Computed values

Calculations on the initial uptake of trimethylgallium after the inhibitor aniline (100 Pa; a layer with a one-molecule gap in each cell wherever it stays) on clean Mo(110) surface versus an a-SiO2 surface with 4.1 OH groups per nm² (precursor partial pressure 10 Pa) with transition-state theory on r2SCAN+rVV10 (no better than guessing on published processes) (remark: this method missed its lab check on sticking probabilities; first steps on ideal surfaces, not a film's selectivity; one patch of a glass that a learned potential made; the slab has a lower form; this approach missed its lab check on selectivity; uptake on Mo(110) may be too high) yield a log10 of the Mo(110)/SiO2 uptake rate ratio at 150 °C of 0.4, a log10 of the Mo(110)/SiO2 uptake rate ratio at 250 °C of 1.1 and a log10 of the Mo(110)/SiO2 uptake rate ratio at 350 °C of 1.7.